Computed values

Within PET-OMAD-S (machine-learned potential), NbWB<sub>2</sub> (niobium tungsten boride) (P-1) is found to have an energy relative to the Amm2 order of 4.380 meV/atom.
BaSrCu<sub>3</sub>O<sub>5</sub> (barium strontium copper oxide) (C2/m) (C2/m-type order, 100% pairs of dissimilar atoms) was studied in r²SCAN-L (remark: doubtful: it includes the strain energy of another functional's geometry), where its energy relative to the Amm2 order equals 1.193 meV/atom.